compound	symmetry	case	method	remark	result
AgIn2SbTe2	Cm	-	HSE	-	calculated minimum direct band gap 0.61 eV; mass density 5.71 g/cm^3; energy relative to competing phases 22 meV/atom
Bi2 Mo1 O6	Cmce, No. 64	(111) slab	r²SCAN+rVV10	a learned potential puts a cut that couldn't be used 0.08 J/m² lower; the crystal distorts in a learned potential	electron affinity χ from a semilocal functional 5.96 eV; semilocal ionisation potential IP = E_vac − EV 6.35 eV
TiTa2C3	P-3m1	-	r²SCAN	-	Wulff-averaged surface energy 1.76 J m⁻²; dominant facet family's share of the equilibrium crystal shape (ECS) area 100 %; flatness of the equilibrium crystal habit 1; elongation ratio of the Wulff shape 1; equilibrium morphology sphericity 0.81; ΔEf (5 nm particle) -0.645 eV atom⁻¹
Hf1 O3 Pb1	I4/m, No. 87	(130) slab	r²SCAN	-	surface energy γ 0.41 J m⁻²
Al2 Sm1 Zn2	I4/mmm, No. 139	(112) slab	RPBE	-	E_ads of CO (RPBE) -0.55 eV
La1 O1 P1 Zn1	P4/nmm, No. 129	-	r²SCAN	no self-trapped carrier was found	EST(h⁺) 0.00 eV
Co16Ru47Zn	Cm	-	r²SCAN	-	shear modulus G 154 GPa; Young's modulus E 391 GPa
S2 Sb4 Te1	R-3m, No. 166	-	optB88-vdW	-	mass density 5.60 g/cm^3; energy relative to competing phases 65 meV/atom; density of states at the Fermi level 0.06 per eV per atom
Zr10Al6O	P-31m	-	r²SCAN	-	γ (most stable face and termination) 1.49 J m⁻²; work function Φ for the most stable facet and termination 4.04 eV
Y8TcSi7O28	P1	-	PBE0	the magnetic order is undecided	total magnetic moment per atom 0.02 μB/atom
RuIn32As7P24	P1	-	r²SCAN+rVV10	the magnetic order is undecided	maximum atomic magnetic moment μ_max 0.93 Bohr magnetons; magnetization 0.01 T; energy gain of the FM state over the most stable alternative spin configuration 0.0 meV per magnetic atom
Mg1 Te4 Y2	R-3m, No. 166	-	r²SCAN+rVV10	-	mean atomic volume 32.1 Å^3/atom